SiO$_{2}$ (amorphous, 4.1 surface OH per nm²), O atom (bonded to C and Ti, and to Si of the surface) of intact adsorbed Ti(OMe)4, coverage 0.69 per nm²
functional: PBEsol ΔSCF on r²SCAN+rVV10 geometries
remark: its lab check passed, but had no case like this; one small patch, and a learned potential made the glass; the surface is metastable, as it has a lower form
O 1s BE (vs. E$_{vac}$ of the adsorbate-free surface, one-point calibration to experiment): 538.50 eV
ΔBE(O 1s) vs. the substrate peak: 0.33 eV

HfO$_{2}$($\bar{1}$11) (monoclinic, hydroxylated, 2.3 terminal OH nm⁻² + 2.3 bridging OH nm⁻²), surface O atom (bonded to Mo of the adsorbate; accepting an H bond from O; 0.8 Å above the adsorbate-free surface's top heavy atom) beside the adsorbed product of the step O-H* + MoCl5 → O-MoCl4* + HCl, coverage 0.76 per nm²
functional: r²SCAN ΔSCF on r²SCAN+rVV10 geometries
remark: its lab check passed, but had no case like this; the product may have lower forms
O 1s BE (vs. E$_{vac}$ of the adsorbate-free surface, one-point calibration to experiment): 536.38 eV
ΔBE(O 1s) vs. the substrate peak: 1.18 eV
O 1s core-level shift excluding final-state screening, relative to the same line of the substrate: 1.63 eV
relaxation contribution to the O 1s chemical shift with respect to the substrate peak: -0.45 eV

Ir(111), with a quarter layer of O in fcc hollows (2×2), surface O atom (bonded to H and Ir, and to Si of the adsorbate; 1.0 Å above the adsorbate-free surface's top heavy atom) beside reacted SiHMe3 (split into C3H9Si (on O) and H (on O)), coverage 0.98 per nm²
functional: r²SCAN ΔSCF on r²SCAN+rVV10 geometries
remark: its lab check passed, but had no case like this; other products may be lower
O 1s XPS peak position on a Fermi-referenced binding-energy scale calibrated with one measured line: 532.09 eV

OH/H-terminated Ge(100)-(2×1) (one of each per dimer, all OH on the same side of the dimer row), surface O atom (bonded to Ge, and to B of the adsorbate; level with the adsorbate-free surface's top heavy atom) beside the adsorbed product of the step O-H* + BCl3 → O-BCl2* + HCl, coverage 0.78 per nm²
functional: PBEsol ΔSCF on r²SCAN+rVV10 geometries
remark: its lab check passed, but had no case like this; the product may have lower forms
O 1s BE (vs. E$_{vac}$ of the adsorbate-free surface, one-point calibration to experiment): 536.42 eV

amorphous Al$_{2}$O$_{3}$ surface at a coverage of 7.2 F atoms per nm², O atom (bonded to C) of intact adsorbed CoCp(CO)2, coverage 0.90 per nm²
functional: r²SCAN ΔSCF on r²SCAN+rVV10 geometries
remark: its lab check passed, but had no case like this; one small patch, and a learned potential made the glass; the surface is metastable, as it has a lower form; a bond of the surface opens
O 1s BE (vs. E$_{vac}$ of the adsorbate-free surface, one-point calibration to experiment): 539.69 eV
ΔBE(O 1s) vs. the substrate peak: 1.97 eV
O 1s core-level shift excluding final-state screening, relative to the same line of the substrate: 1.91 eV
relaxation contribution to the O 1s chemical shift with respect to the substrate peak: 0.06 eV

sandwich of m-phase HfO$_{2}$(010) between tungsten (110) slabs (oxygen content raised by 5.6 atoms per nm²), O atom (bonded to 3 Hf at 2.04 to 2.12 Å; 2.8 Å from the defect's centre; 4.5 Å into the monoclinic HfO2(010) from the electrode's outer plane) at Cl on O's site (2.1 Å into the monoclinic HfO2(010) from the electrode's outer plane) in a stack
functional: LAK ΔSCF on r²SCAN geometries
remark: atoms' shifts narrowly missed their lab check; one small model of the interface; includes a wider rearrangement of the stack; atoms move off their sites; the oxide's binding energies are probably too high
Fermi-level-referenced O 1s binding energy (calibrated with one measured line): 530.96 eV

pristine surface of amorphous InGaZnO$_{4}$, surface O atom (bonded to Ga, and to Al of the adsorbate; 0.4 Å below the adsorbate-free surface's top heavy atom) beside the adsorbed product of the step AlMe2* → AlMe* + Me* (earlier: AlMe3 monomer dissociates at its bond to Me), coverage 0.86 per nm²
functional: r²SCAN ΔSCF on r²SCAN+rVV10 geometries
remark: its lab check passed, but had no case like this; one small patch, and a learned potential made the glass; the product may have lower forms
O 1s BE (vs. E$_{vac}$ of the adsorbate-free surface, one-point calibration to experiment): 536.07 eV
ΔBE(O 1s) vs. the substrate peak: 0.03 eV
O 1s core-level shift excluding final-state screening, relative to the same line of the substrate: -0.74 eV
relaxation contribution to the O 1s chemical shift with respect to the substrate peak: 0.77 eV

W(110)–amorphous SiO$_{2}$–W(110) junction with O added at an areal density of 1.8 nm⁻², mean line of the regular O atoms 3 to 5.5 Å from the metal in the amorphous SiO2 in a stack
functional: r²SCAN ΔSCF
remark: one small model of the interface; the stack has a lower, rebuilt form; the oxide's binding energies are probably too high
Fermi-level-referenced O 1s binding energy (calibrated with one measured line): 532.63 eV

bare TiO$_{2}$ anatase (101) surface, surface O atom (bonded to 3 Ti, and to Hf of the adsorbate; 0.5 Å below the adsorbate-free surface's top heavy atom) beside the adsorbed product of the step Hf(NMe2)4 → Hf(NMe2)3* + NMe2*, coverage 0.86 per nm²
functional: HSE06 ΔSCF on r²SCAN+rVV10 geometries
remark: its lab check passed, but had no case like this; the product may have lower forms
O 1s BE (vs. E$_{vac}$ of the adsorbate-free surface, one-point calibration to experiment): 536.13 eV
ΔBE(O 1s) vs. the substrate peak: 0.48 eV

amorphous Al$_{2}$O$_{3}$ film on amorphous InGa$_{3}$Zn$_{2}$O$_{8}$, mean line of the regular O atoms inside the amorphous Al2O3 in a stack
functional: HSE06 ΔSCF
remark: one small model of the interface; includes this model's interface dipole
O 1s core level to amorphous InGa$_{3}$Zn$_{2}$O$_{8}$ VBM energy separation (calibrated to one measured peak): 528.15 eV

gaseous ruthenium tetroxide (RuO4), O atom (bonded to Ru; one of 4 alike), isolated molecule
functional: PBEsol ΔSCF on r²SCAN+rVV10 geometries
remark: its lab check passed, but lacked some of these elements
O 1s binding energy (referenced to the vacuum level, calibrated to one measured line): 539.41 eV
O 1s chemical shift referenced to the oxygen atom bonded to 2 H in the free H$_{2}$O molecule: -0.49 eV

amorphous Al$_{2}$O$_{3}$ layer between (001)-oriented TiN electrodes, mean line of the regular O atoms 3 to 5.5 Å from the metal in the amorphous Al2O3 in a stack
functional: r²SCAN ΔSCF
remark: one small model of the interface; the stack has a lower, rebuilt form; the oxide's binding energies are probably too high
Fermi-level-referenced O 1s binding energy (calibrated with one measured line): 532.75 eV

TiN(001)/a-HfO$_{2}$/TiN(001) MIM structure with 5.2 added oxygen atoms per nm², added O atom (bonded to 5 Ti at 2.08 to 2.20 Å; 2.3 Å into the electrode from the electrode's outer plane) at interstitial O (2.3 Å into the electrode from the electrode's outer plane) in a stack
functional: PBEsol ΔSCF on r²SCAN geometries
remark: atoms' shifts narrowly missed their lab check; one small model of the interface; the stack has a lower, rebuilt form; includes a wider rearrangement of the stack
Fermi-level-referenced O 1s binding energy (calibrated with one measured line): 530.96 eV

0.5 ML O(3-fold hollow)/Mo(110)-(2×1), O atom (in C6H15O3Si; bonded to C and Si, and to Mo of the surface) of reacted Si(OEt)4 (split into C6H15O3Si (on Mo and O) and C2H5O (on Mo)), coverage 0.89 per nm²
functional: r²SCAN ΔSCF on r²SCAN+rVV10 geometries
remark: its lab check passed, but had no case like this; other products may be lower
O 1s XPS peak position on a Fermi-referenced binding-energy scale calibrated with one measured line: 532.74 eV